First-principles data

| formula | symmetry | theory | V/N [Å^3/atom] |
|---|---|---|---|
| orthorhombic carbon diselenide | Pbcn | SevenNet-l3i5+D3(BJ) (machine-learned potential) | 33.1 |